Simulation summary

Formula  Symmetry  Case  Functional  Remark  Result
orthorhombic plutonium monosilicide(001) surface  Pnma  t_film = 5.6 Å  PBEsol+SOC  -  vacuum work function 3.46 eV
tetragonal PdTl₂(101) surface  I4/mcm  t_film = 4.4 Å  PET-OMat-S (machine-learned potential)  -  specific surface energy 0.42 J/m^2
cubic SrLaAuIn  F4̄3m  Lu substituting for La (LuLa), 1 out of 8  r²SCAN+SOC  -  DOS within ~0.4 eV of E_F 0.620 states/eV per atom
Pb8Sn2SeS5Te4  Amm2  -  GGA-PBEsol  -  volume per atom 28.9 A^3/atom
triclinic AuN₂Se  P1̄  -  rev-vdW-DF2  -  average electron effective mass 0.83 m_e
CsBr3  R-3m  (11-20) surface, 12.8 Å film  HSE06  -  electron affinity (EA) 3.91 eV
Sr2Ni2Sn2N  C2/m  (010) surface, 10.4 Å film  r²SCAN+rVV10  -  vacuum work function 3.73 eV
rhombohedral GeSi₆C(112̄0) surface  R3m  t_film = 7.4 Å  MS-PBEl  -  DOS within ~0.2 eV of E_F 0.174 states/eV per atom
hexagonal SrMgZn(112̄0) surface  P6̄m2  t_film = 9.6 Å  GGA-PBEsol  -  average nearest-neighbor distance 2.923 Å; distance between the top and bottom atomic planes of the slab 7.487 Å; separation of the closest pair of atoms 2.704 Å
rhombohedral TiTa₅C₃  R3  Nb substituting for Ta (NbTa) (site 2 of 3), 1 out of 20  r²SCAN  -  ΔE_sub 0.19 eV
Ag2CuAl  P4mm  (110) surface, 8.5 Å film  GGA-PBEsol  -  vacuum work function 4.53 eV
tetragonal Zr₄NbC₄  I4/m  -  r²SCAN  -  ΔH_f -0.91 eV atom⁻¹
rock-salt TiC  Fm-3m  As substituting for Ti, 1 in 16  r²SCAN-L  -  DOS within ~0.4 eV of E_F 0.214 states/eV per atom
hexagonal YAg₆Al₄  P6̄m2  Zn substituting for Ag (ZnAg) (4-fold site), 1 out of 18  GGA-PBEsol  -  DOS within ~0.4 eV of E_F 0.303 states/eV per atom
monoclinic SnGe₁₂Si₃  Pm  neutral antisite Ge on the Si sublattice (GeSi) (site 3 of 3), 32-atom cell, chemical potentials of the pure elements  HSE06  -  defect formation energy -0.04 eV
Cr4SbSe8  R-3m  neutral H interstitial, 26-atom cell  GGA-PBEsol  -  DOS within ~0.4 eV of E_F 0.373 states/eV per atom; spin polarization ratio near the Fermi energy 88.85 %; total magnetic moment per cell 23.03 μB; largest atomic spin magnetic moment 3.065 μB
trigonal Al₄PAs₃  P3m1  Se substituting for As (SeAs) (site 2 of 3), 1 out of 12  r²SCAN  -  unit-cell edge length a 3.983 Å; unit-cell edge length c 13.01 Å; average distance from the dopant site to its 4 nearest neighbors 2.544 Å; atomic volume change ΔΩ/Ω_0 0.213 %
hexagonal VNi₃  P6₃/mmc  -  HSE06  -  theoretical energy band gap 0.00 eV
La4Zn4Si3Ge  C2  -  MACE-MPA-0 (machine-learned potential)  -  volume per atom 22.7 A^3/atom
monoclinic CaYIrZn  C2  -  r²SCAN+SOC  -  DOS within ~0.4 eV of E_F 0.605 states/eV per atom
FeCoPd2  I4/mmm  (100) surface, 7.5 Å film  HSE06  doubtful: the cells may be in different spin or electronic states, so their differences needn't come from the stated change  vacuum work function 4.40 eV
tetragonal Co₃Ni  I4/mmm  -  PBEsol+DMFT  -  largest lasting magnetic moment of any d shell in the paramagnetic regime 0.938 μB; largest instantaneous d-shell magnetic moment 1.662 μB
orthorhombic InAlAsSb  Pmmn  -  MS-PBEl  -  DOS within ~0.4 eV of E_F 0.381 states/eV per atom
monoclinic InGa₂AlS₆(001) surface  C2/c  t_film = 12.4 Å  HSE06  -  IP 7.06 eV